Task: estimate the r2SCAN+rVV10 result for the reaction Hf(acac)2* + 2 Cl* → Hf vacancy + HfCl2(acac)2(g) at a top Hf atom (originally bonded to 4 O and 3 Cl) on chlorine-terminated m-HfO2(-111) with a Cl surface density of 9.2 nm⁻² (periodic surface cell, 1.31 nm² in area) (remark: not checked against measurements; includes the strain of a crowded layer; may include a rearrangement of the surface).
Answer: E_des(etch product) 1.98 eV

Task: estimate the HSE06-D3(BJ)//r2SCAN+rVV10 result for the reaction AlBr3* → Al vacancy + AlBr3(g) at a top Al atom (originally bonded to 2 O and 2 F) on amorphous-phase Al2O3, θ(F) = 7.2 nm⁻² (periodic surface cell, 1.11 nm² in area) (remark: not checked against measurements; a state may be metastable; one patch of a glass that a learned potential made; the surface is metastable, as it has a lower form).
Answer: E_des(etch product) 2.05 eV

Task: estimate the r2SCAN+rVV10 result for the reaction Al(PMe3)2* + 3 F* → Al vacancy + AlF3(PMe3)2(g) at a top Al atom (originally bonded to 5 F) on amorphous AlF3 (1.39 nm² cell) (remark: not checked against measurements; a state may be metastable; one site of one small amorphous model).
Answer: E_des(etch product) 4.36 eV